Simulation summary

With LAK with a full core hole on r2SCAN geometries, we obtain for an O atom (neighbours Ga at 1.79 Å (which has 4 O), In at 2.09 Å (5 O), In at 2.21 Å (4 O); 2.82 Å from the defect) at an O vacancy (charge 0; the missing O was bonded to 1 In, 1 Ga and 1 Zn; nearest metals In at 1.5 Å, Zn at 1.7 Å, Ga at 2.7 Å, Zn at 2.9 Å and Zn at 3.5 Å) in InGaZnO4 in a low-density amorphous state at 4.75 g/cm³ (remark: such values missed their lab check; a learned potential made the glass; includes a lasting rearrangement of the glass) a ΔE_onset (O K-edge XAS, relative to the same atom without the defect) of -0.44 eV and an O K-edge XAS centroid shift vs. the same atom in the defect-free structure of -0.04 eV.